Calculated properties

We ran r2SCAN on HSE06 geometries on Mo on Ga's site in beta-Ga2O3 (C2/m) (charge 0, spin 3/2, on the Ga site with 6 O at a mean 2.00 Å, about Cs symmetry, nucleus: Mo with 6 O at 2.06 to 2.13 Å, part of the defect and with the most spin) (remark: not checked against measurements) and found that its ⁹⁵Mo quadrupolar coupling constant CQ is -2.51 MHz.